First-principles data

hexagonal FeCo₃ intermetallic [P6₃/mmc] by PET-OMat-S (machine-learned potential) => Hill shear modulus 71.95 GPa, VRH-averaged elastic modulus E 184.7 GPa, C11 268.5 GPa, C12 129.9 GPa, C13 59.10 GPa, C33 254.6 GPa
orthorhombic In₂NiIr₂Hf₃Mg [Amm2] by HSE12s => calculated Eg 0.0 eV
Y6CuAuAl4 [I4/mmm] by GGA-PBEsol (remark: without LO-TO splitting) => highest Γ-point phonon frequency 271 cm⁻¹
Cd2FeHgTe4 [Pmm2], +0.75% uniaxial strain along [010] by GGA-PBEsol => atomic volume 32 Å³ per atom
orthorhombic NiCuAl intermetallic [Imma], P = 1.5 GPa by GGA-PBEsol => atomic volume 12 Å³ per atom
hexagonal BTe₃O₃F₁₅ [P6₃/m], +3% (0001) biaxial strain by PBEsol+D3(BJ) => electron band mass 2.01 m0
rhombohedral NbCoSi (niobium cobalt silicide) [R-3m] by HSE => atomic volume 15 Å³ per atom
monoclinic VNi₂Ga intermetallic [P2₁/m] by SevenNet-l3i5 (machine-learned potential) => bulk modulus 162 GPa
orthorhombic PF₃ [Ama2], P = 4 GPa by r2SCAN+D3(BJ) => calculated direct band gap 6.253 eV
Pb4SnSe2Te3 [Imm2], +4.5% biaxial strain in the (010) plane by GFN1-xTB (tight binding) => strain energy 66.54 meV per atom, mean in-plane normal stress in the tension-positive convention 5.893 GPa
tetragonal Y₆Co₄AgAu intermetallic [I4/mmm] by HSEsol => calculated Eg 0.0 eV
C7H5N [Pc] by PET-MAD-S 1.6+D3(BJ) (machine-learned potential) => ΔEf 0.2 eV atom⁻¹
orthorhombic CaSrSiO₄ [Cmcm] by r²SCAN => ΔEf -3.1 eV atom⁻¹
Zr2Au4Mg3 [P-3m1] by r2SCAN+SOC => density of states N(E) averaged over approximately EF ± 0.2 eV 0.448 states/eV per atom
tetragonal ScRh₅Sb (scandium rhodium antimonide) [P4/mmm] by r²SCAN => density of states N(E) averaged over approximately EF ± 0.2 eV 0.931 states/eV per atom
tetragonal Cu₈Co intermetallic [I4/mmm] by GAM => ΔEf 0.1 eV atom⁻¹